Calculated properties

According to detailed balance with unit sticking on rev-vdW-DF2, Ru(C2H5)Cp(CO)2 adsorbed on Ru(10-11) (remark: this method missed its lab check on binding energies; some starts fell apart, so it may be short-lived) has a log10 of the desorption rate constant in s⁻¹ at 200 °C of -16.1, a log10 of the desorption rate constant in s⁻¹ at 300 °C of -9.8 and a log10 of the desorption rate constant in s⁻¹ at 400 °C of -5.4.
At the r²SCAN+rVV10//rev-vdW-DF2 level, atomic P adsorbate/tetragonal WSi2(112) (Si-terminated) (remark: the same calculation in rev-vdW-DF2 missed its lab check; the surface itself rearranges) shows an energy of formation from PH3(g) and H2(g) of -1.19 eV.
According to r²SCAN-D4//ωB97X-D3(BJ), gaseous Ga(SH)3 (name: tris(sulfanyl)gallium) (remark: not checked against measurements) has a vertical ionization potential of 9.32 eV, a first adiabatic ionization energy of 9.19 eV, an adiabatic electron affinity (EA_a) of 1.14 eV and a VDE of the anion of 2.19 eV.
According to ωB97X-D3(BJ), the gas-phase reaction of Co(CO)3 with SiH4 giving the oxidative-addition product CoH(SiH3)(CO)3 (remark: the bond is only partly broken in the product) has a product Si-H distance for the bond that was broken of 1.69 Å, a Si-H Mayer BO (cleaved bond, product) of 0.53, a newly formed Co–Si bond distance in the product of 2.37 Å, a Mayer's bond order for the new cobalt-silicon bond in the reaction product of 0.58, a newly formed Co–H bond distance in the product of 1.57 Å and a Mayer's bond order for the new cobalt-hydrogen bond in the reaction product of 0.43.
According to hybrid DFT (HSE06), P_O in rock-salt MgO (charge 0, spin 1/2, about D3d symmetry, nucleus: Mg with 6 O at 2.09 to 2.12 Å, 3.61 Å from the atom with the most spin, mean of 2 alike) (remark: the isotropic part lacks core polarization) has a ²⁵Mg isotropic hyperfine coupling constant of 0.48 MHz and a magnesium-25 anisotropic HFCC b defined by A∥ = a_iso + 2b of -0.09 MHz.
At the r²SCAN+rVV10 level, wurtzite AlN with Mg on 16.7% of the cation sites and Ti on 16.7% of the cation sites ((0001) film at +2% biaxial strain, one quasi-random Al32Mg8Ti8N48 cell, single domain) (remark: not checked against measurements) shows an elastic tensor component C11 of 308 GPa, an elastic tensor component C12 of 122 GPa, an elastic tensor component C13 of 119 GPa, an elastic tensor component C33 of 192 GPa and an elastic tensor component C44 of 113 GPa.
According to DFT (r2SCAN), the (Cu_Ca + V_Ca) complex in fluorite CaF2 (most stable configuration on the diffusion path) (remark: a rival form or path lies close; the supercell may bias an open shell's anisotropy; not checked against measurements) has a minimum eigenvalue of the elastic dipole tensor P(q = -2), electron chemical potential at the VBM (positive for a defect that expands the host) of 3.7 eV, an elastic dipole P_mid (intermediate eigenvalue, positive for outward expansion of the crystal), charge -2, E_F = VBM of 4.3 eV and a highest elastic dipole principal value for the defect with charge -2, Fermi level at the top of the valence band (expansion positive) of 11.3 eV.
At the PBEsol + Boltzmann transport with a constant mean free path level, orthorhombic Au3 Zr1 in Pmmn, no. 59 (DFT-r2SCAN optimised structure, a_0 < c_0 < b_0) (remark: not checked against measurements) shows a transverse ordinary magnetoresistance Δρ/ρ_0 (three-axis mean, B × mean free path = 100 T·nm) of 1.9 %, a transverse ordinary magnetoresistance Δρ/ρ_0 (three-axis mean, B × mean free path = 1000 T·nm) of 41 %, a longitudinal orbital MR ratio [ρ(B) − ρ(0)]/ρ(0) at Bℓ = 100 T nm, three-axis mean of 1.0 % and a longitudinal orbital MR ratio [ρ(B) − ρ(0)]/ρ(0) at Bℓ = 1000 T nm, three-axis mean of 17 %.
According to dielectric-dependent range-separated hybrid r²SCAN, substitutional Se on the Mo site in freestanding 2H-MoSe2 monolayer has a ground-state charge for electron chemical potential at midgap of 0.00 e, a largest stable q (signed) of 1 e and a stable charge state, min. of -1 e.
According to DFT (r2SCAN), Ru substituting for Al at the Σ5 (210)[001] symmetric tilt grain boundary in L12 Al3Sc (one solute atom per 1.12 nm²) (remark: not checked against measurements) has a lowest segregation energy, referenced to a substitutional site in bulk Al3Sc (negative values favour segregation) of -0.97 eV.
At the DFT (PBEsol) level, randomly located carbon vacancy defects (V_C) in hexagonal C1 W1 in P-6m2, no. 187 (11.8 defects per 100 lattice sites, i.e. 24% of the C sublattice) shows an RMS atomic displacement from lattice sites of 0.13 Å and a largest principal strain against the perfect crystal at equal volume (in any cell, uncertain by up to 2 points) of 2.1 %.
According to r²SCAN+rVV10//rev-vdW-DF2, MoF5* dissociation to MoF4* + F* over the hexagonal MoSi2(10-11) surface with Si termination (remark: this method puts whole depositions too far uphill; the surface itself rearranges) has a surface reaction energy ΔE, each adsorbate in its own cell of -0.36 eV.
According to transition-state theory on RPBE//r²SCAN+rVV10, the reaction AsH2* → AsH* + H* (decomposition of an adsorbed fragment; the group's H moves to a surface As atom that is three or more bonds from its site, and its As atom bonds to a surface As atom that is three or more bonds from its site) at two bonded surface atoms (Ga-AsH2 and As-H) on otherwise adsorbate-free GaAs(110) surface (1.35 nm² surface cell) (remark: r2SCAN+rVV10 missed its lab check on barriers; a lower path may exist) has a log10 of k in 1/s for the activated step at a temperature of 400 °C of 1.2, a log10 of k in 1/s for the activated step at a temperature of 550 °C of 3.3 and a log10 of k in 1/s for the activated step at a temperature of 700 °C of 4.8.
According to rev-vdW-DF2, the reaction Rh(acac)(cod)(g) + 25/2 H2(g) → Rh(s) + 2 CO(g) + 11 CH4(g) (acac: acetylacetonate, cod: 1,5-cyclooctadiene) (remark: this method missed its lab check, putting depositions too far uphill) has a ΔE_rxn (electronic) of -8.04 eV, a free energy of reaction, ΔG_r, at 200 °C and a partial pressure of 1 bar for each gas of -7.51 eV, a free energy of reaction, ΔG_r, at 300 °C and a partial pressure of 1 bar for each gas of -7.71 eV and a free energy of reaction, ΔG_r, at 400 °C and a partial pressure of 1 bar for each gas of -7.86 eV.
At the DLPNO-CCSD(T)/CBS//B3LYP-D4 plus ωB97M-V/SMD solvation level, the aqueous cleavage of the Si-Si bond of Si(SiH3)3-SiH3 (a cluster model of silicon) by F⁻ (3 further explicit waters, etchant at 1 mol/L, direct path with no adduct) (remark: this method missed its lab check) shows a ΔG of the reactant complex vs. separated reactants (25 °C) of 40.0 kJ mol⁻¹, a Gibbs energy at 25 °C of transition state 1 (Si–F formation with Si–Si scission) with respect to the infinitely separated reactants of 143.3 kJ mol⁻¹, a relative Gibbs energy ΔG of the intermediate (bond cleaved, incoming group bound to the central atom, 25 °C, separated reactants as zero) of 132.5 kJ mol⁻¹, a free energy of the second transition state (Si–O bond formation and hydrogen transfer) with respect to the isolated reactants at 25 °C of 143.1 kJ mol⁻¹ and a product-complex free energy at 25 °C, referenced to the free reactants of 21.8 kJ mol⁻¹.
At the HSE06 on r²SCAN geometries level, an O atom (bonded to 2 In and 1 Ga at 1.84 to 2.16 Å) in amorphous InGaZnO4 of low density (5.53 g/cm³) (defect-free, quenched sample 4) (remark: such values missed their lab check; a learned potential made the glass) shows a ¹⁷O QCC (C_Q) of 4.84 MHz.